Calculated properties

one-shot HSE06 on r2SCAN+rVV10 orbitals and geometries predicts that an m-HfO2 (-111) slab in vacuum (P21/c, 6 cation layers) (bare slab, 2 La_Hf + 1 V_O per 44 Å² cell, La in the topmost cation layer) (remark: the same calculation in r2SCAN+rVV10 missed its lab check) has a relative energy of La at this site vs. the film center (negative if more stable here) of -1.645 eV per La.

r2SCAN on r2SCAN+rVV10 geometries gives an unsupported (100) nanosheet comprising 6 cationic layers of orthorhombic Pca21-Hf0.5Zr0.5O2 (polar axis c, Hf and Zr in alternate planes, 1×2 cell, bare, doped with 2 La for Hf and 1 O vacancy per 51 Å² cell, dopants in the second cation layer at the face with the lower vacuum level before doping) (remark: the same calculation in r2SCAN+rVV10 missed its lab check; the doped film is only metastable with the dopants in the middle) a relative energy of La at this site vs. the film center (negative if more stable here) of -0.113 eV per La.

one-shot HSE06 on r2SCAN+rVV10 orbitals and geometries gives a free-standing (100) film of 6 cation layers cut from polar orthorhombic (Pca21) ZrO2 (polar axis c, 1×2 cell, bare, doped with 1 La for Zr and 1 interstitial H per 51 Å² cell, dopants in the second cation layer) (remark: the same calculation in r2SCAN+rVV10 missed its lab check; includes a move of the H to the surface) a relative energy of La at this site vs. the film center (negative if more stable here) of -1.077 eV per La.